α-cristobalite SiO2(101) with 4.9 single silanols per nm², O atom (in a molecule with no bond to the surface; bonded to C and Sb; accepting an H bond from O; one of 3 alike) of intact adsorbed Sb(OEt)3, coverage 0.61 per nm² by r2SCAN ΔSCF on r2SCAN+rVV10 geometries (remark: not checked against measurements) → initial-state part of the O 1s shift (relative to O bonded to C and Sb in gaseous Sb(OEt)3) 0.84 eV
(0001)-oriented hexagonal La2O3 with a hydroxylated surface carrying 10.0 OH sites per nm², surface O atom (bonded to 3 La, and to Al of the adsorbate; 0.8 Å below the adsorbate-free surface's top heavy atom) beside the adsorbed product of the step O-AlMe2* + H2O → O-AlMe(OH)* + CH4 (earlier: AlMe3 monomer binds at O-H and loses Me as CH4), adsorbed at an areal density of 0.83/nm² by r2SCAN ΔSCF on r2SCAN+rVV10 geometries (remark: its lab check passed, but had no case like this; one of several forms of this termination; the surface is metastable, as it has a lower form; the substrate's O line converged slowly; the product may have lower forms) → initial-state contribution to the O 1s core-level shift relative to the substrate peak 0.13 eV